{"compound": "interstitial phosphorus just below the silicon-terminated (111) surface of CoSi2", "system": "2.0 P atoms/nm², most stable site up to 2.58 Å deep", "method": "RPBE on rescaled rev-vdW-DF2 geometries", "remark": "the same calculation in rev-vdW-DF2 missed its lab check on pure metals; the thin clean slab is slightly more stable with its upper planes slid; metastable, as a structure with a displaced host atom lies over 1 eV lower", "P absorption energy E_abs referenced to gas-phase PH3 − 3/2 H2 (negative values are exothermic) [eV]": 2.84, "E − E(P on surface) [eV]": 3.08}
{"compound": "interstitial N in the subsurface of Si-terminated tetragonal WSi2(112)", "system": "1.2 N atoms/nm², most stable site 2.15 to 4.3 Å deep", "method": "r2SCAN+rVV10 on rescaled rev-vdW-DF2 geometries", "remark": "the same calculation in rev-vdW-DF2 missed its lab check on pure metals", "N absorption energy E_abs referenced to gas-phase NH3 − 3/2 H2 (negative values are exothermic) [eV]": 3.03, "E − E(N on surface) [eV]": 3.10}